{"compound": "gaseous AlFBr2", "system": "name: dibromofluoroaluminium", "method": "ωB97X-D3(BJ)", "charge on the Al atom from Hirshfeld population analysis (HPA) [e]": 0.58, "charge on the F atom from Hirshfeld population analysis (HPA) [e]": -0.29, "per-atom Br Hirshfeld charge [e]": -0.14}
{"compound": "gaseous AlBr3(py)⁻", "system": "doublet, anion of: tribromo(pyridine)aluminium", "method": "ωB97X-D3(BJ)", "charge on the Al atom from Hirshfeld population analysis (HPA) [e]": 0.36, "per-atom Br Hirshfeld charge [e]": -0.29, "Hirshfeld charge on the pyridine ligand [e]": -0.47, "Hirshfeld spin on Al": 0.03, "Hirshfeld spin population per Br atom": 0.00, "Hirshfeld spin population on the pyridine ligand": 0.96}